MgMn<sub>6</sub>O<sub>24</sub>P<sub>6</sub> (space group P1) by r²SCAN+U → mean Bader basin volume (Mg) 4.9 Å³, mean Bader basin volume (Mn) 10.5 Å³, mean Bader basin volume (P) 2.8 Å³, mean Bader basin volume (O) 16.5 Å³
Nb<sub>2</sub>PdTa (space group P4mm) by DFT-r2SCAN → absorption of a small sphere in water (400 to 700 nm) 12 μm²/μm³, absorption of a small sphere in water (700 to 1350 nm) 3.5 μm²/μm³
LuNiO3 (space group P21/c) by r²SCAN+U → mean Bader basin volume (Lu) 11.2 Å³, mean Bader basin volume (Ni) 7.3 Å³, mean Bader basin volume (O) 11.0 Å³
C11H14BrNO3S (space group P-1) by r²SCAN+rVV10 → bulk modulus 11 GPa